gaseous ZrF(NH2), name: amidofluorozirconium / binary-encounter-Bethe (BEB) theory on Hartree-Fock orbitals with an ωB97M-V threshold (remark: not checked against measurements; Hartree-Fock's electronic state may differ from DFT's; a ground state's spin is unsure) / σ_max (total electron-impact ionization) 8.42 Å² / electron energy at the ionization cross section maximum 75 eV
clean Ru(0001) surface, (cyclopentadienyl)tris(dimethylamido)hafnium adsorbed on a full inhibitor layer of diethyl sulfide (bound by Et2S → C2H5S* + C2H5*; 2.5 per nm²), A = 1.57 nm² per cell / transition-state theory on r2SCAN+rVV10 (remark: not checked against measurements; with estimated vibrations) / Arrhenius activation energy of molecular desorption at 250 °C 0.78 eV / log10 of the prefactor of molecular desorption in s⁻¹ at 250 °C 19.1 / log10 k_des (k_des in s⁻¹) for desorption of the intact molecule at 150 °C 9.7 / log10 k_des (k_des in s⁻¹) for desorption of the intact molecule at 250 °C 11.5 / log10 k_des (k_des in s⁻¹) for desorption of the intact molecule at 350 °C 12.7
hydroxylated HfO₂ (monoclinic) (1̄11), 2.3 terminal + 2.3 bridging OH/nm^2, reaction O-H* + AlEt3 → O-AlEt2* + C2H6 (first ligand exchange), A = 1.31 nm² per surface cell / RPBE//r2SCAN+rVV10 (remark: not checked against measurements; other bonds change too) / energy of the separated products relative to the separated reactants -1.61 eV / energy of reaction from isolated reactants to adsorbed products, before any product desorbs -0.99 eV
AlN(101̄0) fully covered by NH₂ on the top Al sites and H on the top N sites, one per site, reaction N-H* + AlEt3 → N-AlEt2* + C2H6 (first ligand exchange), A = 0.93 nm² per surface cell / ωB97M-V//r2SCAN+rVV10 (remark: not checked against measurements) / adsorption energy of the reactant before it reacts (negative values mean binding) -1.65 eV / energy of the separated products relative to the separated reactants -2.30 eV / overall reaction energy at the best site found, separated reactants to separated products -2.72 eV / energy of reaction from isolated reactants to adsorbed products, before any product desorbs -2.66 eV / E_des of the gaseous product 0.36 eV
gas-phase reaction Rh(tfac)3 + H2 → RhH(tfac)2 + Htfac, tfac: trifluoroacetylacetonato / transition-state theory on ωB97M(2)//PBE0-D3(BJ) (remark: not checked against measurements; oxidative addition wasn't searched) / log10 of the pseudo-first-order rate constant in s⁻¹ at 100 Pa of co-reactant and 200 °C -13.1 / log10 of the pseudo-first-order rate constant in s⁻¹ at 100 Pa of co-reactant and 300 °C -10.0 / log10 of the pseudo-first-order rate constant in s⁻¹ at 100 Pa of co-reactant and 400 °C -7.8
Si-C bond breaking by HF₂⁻ in the water-solvated SiF₃-CH₃ cluster model of a low-permittivity organosilicate, 4 additional explicit water molecules, 1 M etchant, associative mechanism / ωB97M-V/SMD//B3LYP-D4 (remark: this method missed its lab check) / relative electronic energy of the pre-reactive complex (separated reactants set to zero) -17.8 kJ/mol / electronic energy of the first transition state (Si-F bond formation) relative to the separated reactants -19.4 kJ/mol / electronic energy of intermediate 1 (adduct) referenced to the infinitely separated reactants -57.5 kJ/mol / electronic energy of the second transition state relative to the separated reactants (Si-F forms and H transfer) -30.8 kJ/mol / INT2 (adduct) electronic energy relative to infinitely separated reactants -44.8 kJ/mol / electronic energy of the third transition state relative to the separated reactants (Si-C breaks and 3 H transfers) 46.5 kJ/mol
4H-SiC, boron interstitial defect, 4H polytype, charge 0, spin 1/2, about Cs symmetry, nucleus: Si with 3 C at 1.86 to 1.89 Å and 1 B at 1.90 Å, 2.57 Å from the atom with the most spin / r2SCAN on HSE06 geometries (remark: this charge is never the stable one; the isotropic part lacks core polarization) / isotropic hyperfine constant a(²⁹Si) -151 MHz / axial component b of the ²⁹Si hyperfine tensor (A∥ = a + 2b) -11.9 MHz
amorphous In-Zn-O with In:Zn = 5:1, In atom (bonded to 5 O; 2.65 Å from the defect) at an O vacancy holding two H (charge +2; as one H on metal and a hydroxyl; the missing O was bonded to 3 In; nearest metals In at 2.1 Å, In at 2.1 Å, In at 2.3 Å, In at 3.4 Å and In at 3.6 Å) / r²SCAN (remark: such values missed their lab check, which had only other elements; a learned potential made the glass; includes a lasting rearrangement of the glass) / C_Q (e²qQ/h) of ¹¹⁵In 255 MHz / EFG asymmetry parameter η 0.52
TaC [Fm-3m], interstitial Li / RPBE on r2SCAN geometries (remark: not checked against measurements) / heat of solution of Li from bulk lithium 4.48 eV
*CH₃C(N)NC(CH₂)CH₂O → *CH₃C(N)NC(CH₂)CHO + *H over Cu(111) / harmonic transition-state theory on rev-vdW-DF2 (remark: this method missed its lab check on barriers) / log10(kf/s⁻¹) at 200 °C 5.7 / log10(kf/s⁻¹) at 300 °C 7.1 / log10(kf/s⁻¹) at 400 °C 8.0 / base-10 logarithm of the per-site reverse rate constant in s⁻¹ at 300 °C and unit coverages 9.2
orthorhombic (Pca2_1) Hf₀.₅Zr₀.₅O₂(001) ferroelectric capacitor with W(110) electrodes at zero bias, 8 cation planes thick, ordered alloy, at -2% biaxial strain, bcc W strained to fit the film, abrupt single-domain model, polarization counted from cubic fluorite, at the interface that the polarization points away from / r2SCAN+rVV10 (remark: not checked against measurements) / number of contacts per unit area between film Hf and electrode W atoms 15.8 per nm² / length of the shortest contact between hafnium in the film and tungsten in the electrode 2.97 Å / avg. contact length, film Hf to electrode W 3.53 Å
the sublimation Ga2(NMe2)4(Me)2(s) → Ga2(NMe2)4(Me)2(g), molecular crystal, space group P21/c, 4 formula units per primitive cell, an ordered model of a disordered crystal / PBE0-D4//rev-vdW-DF2 (remark: the same calculation in rev-vdW-DF2 missed its lab check on differences between like compounds) / sublimation energy excluding zero-point and thermal contributions 97.1 kJ/mol / subl. enthalpy (298 K) 93.6 kJ/mol / dispersion component (D4) of the static energy of sublimation 109.2 kJ/mol
monoclinic ZrO2 [P21/c], Al on Zr's site, charge -1, no free-carrier scattering, 1e20 defects/cm³, axes a < b < c / PBEsol (partly with r2SCAN force constants) + T-matrix and Boltzmann transport (remark: the same calculation in r2SCAN missed its lab check on dopants that give free carriers; the defect's scattering is probably a little low; the host's anharmonic force constants fit less well than usual) / lattice thermal conductivity κ_lat in the [100] direction at 300 K 9.25 W/m-K / lattice thermal conductivity along the b axis at 300 K 10.9 W/m-K / lattice thermal conductivity perpendicular to the ab plane at 300 K 8.30 W/m-K
an O vacancy in amorphous In-Ga oxide (In:Ga = 3:1), 180-atom sample no. 6 / DD-PBE0 (remark: a learned potential made the glass; not checked against measurements) / (+2/0) charge transition level below the conduction band minimum, between the most stable site of each charge state -0.04 eV
SiClCH₃(a) → CH₃(a) + SiCl(a) on the nickel (111) surface / harmonic transition-state theory on RPBE//rev-vdW-DF2 / log10(kf/s⁻¹) at 200 °C 3.2 / log10(kf/s⁻¹) at 300 °C 4.7 / log10(kf/s⁻¹) at 400 °C 5.8 / base-10 logarithm of the per-site reverse rate constant in s⁻¹ at 300 °C and unit coverages 7.3
tetragonal (P42/nmc) ZrO₂ co-doped with 6.25 at.% Sr and 6.25 at.% Mo (cation basis), zero external stress, random alloy modelled by one Zr₂₈Sr₂Mo₂O₆₄ SQS / r²SCAN (remark: the same calculation in r2SCAN+rVV10 missed its lab check) / one third of the trace of the static dielectric tensor at fixed strain 38.9 / lowest eigenvalue of the clamped static dielectric tensor 24.0 / ε2^S (static, ε1^S ≤ ε2^S ≤ ε3^S, principal values) 44.2 / highest principal static k value at fixed strain 48.5
HF adsorbed on Si(111), with one CH3 on each top Si atom, coverage 0.87 per nm², intact / r2SCAN+rVV10 (remark: not checked against measurements) / ΔE_ads (negative means binding) -0.16 eV
fragmentation of adsorbed CH₃NCH into CH₃N and CH adspecies on Al-terminated RuAl(100) / rev-vdW-DF2 / dTS(C-N), breaking bond 2.30 Å / magnitude of the imaginary frequency at the transition state in the rigid-slab approximation 288 cm-1 / total net Bader charge of the adsorbed species in the TS geometry -2.64 e / ZPE(TS) − ZPE(reactant state) -0.15 eV
the gas-phase dissociative electron attachment e⁻ + InMeBr → InBr + CH3⁻ / ωB97M-V//ωB97X-D3(BJ) (remark: not checked against measurements) / thermodynamic energy threshold E_thr at 0 K 0.58 eV
gaseous GaC7H17O2 in the saturated vapor over solid Ga2(mmp)2(Me)4, molecular crystal, space group P21/c, 2 formula units per primitive cell, hypothetical packing copied from the In analogue / r2SCAN-D4//rev-vdW-DF2 (remark: the same calculation in rev-vdW-DF2 missed its lab check on differences between like compounds; melting and decomposition are ignored; this method overstates metal-organics' vapor pressures, on average over tenfold) / yi at T_sat(1 Torr) 0.00037
wurtzite ZnO, silver substituting for zinc, charge 0, spin 1/2, about C3v symmetry, nucleus: Ag with 4 O at 2.08 to 2.21 Å, part of the defect and with the most spin / HSE (remark: transition-metal guests' couplings missed their lab check; the orbital term is left out, and may be large) / principal ¹⁰⁷Ag hyperfine coupling constant of smallest magnitude 35.6 MHz / principal ¹⁰⁷Ag hyperfine coupling constant of intermediate magnitude 137 MHz / principal ¹⁰⁷Ag hyperfine coupling constant of largest magnitude 137 MHz / core-polarization part of the isotropic ¹⁰⁷Ag hyperfine coupling 16.7 MHz
one Li atom on free-standing monolayer 1T-TiS2 with two S vacancies, one in each face and as close as they can be, where it lands / r2SCAN+rVV10 (remark: the spin state depends on the k-mesh) / local magnetic moment on the Li atom from Hirshfeld partitioning 0.00 Bohr magnetons / M_tot 4.99 Bohr magnetons
wz-AlN with a cation-site Sc concentration of 25%, (0001) film, -3% biaxial strain, one Al₃₆Sc₁₂N₄₈ SQS / r²SCAN (remark: the same calculation in r2SCAN+rVV10 missed its lab check) / optical dielectric constant normal to the c-axis 4.75 / electronic contribution-only relative permittivity ε∞,33, 3 ∥ c 4.95
polar orthorhombic (Pca21) HfO2 with La on 6.25% of the cation sites and compensating vacancies on 1.56% of the O sites, (001) film at -3% biaxial strain, one quasi-random Hf30La2O63 cell, single domain, axis 1 the long one and 3 along the polarization as counted from fluorite / r2SCAN+rVV10 / elastic stiffness coefficient C33, clamped-ion contribution 458 GPa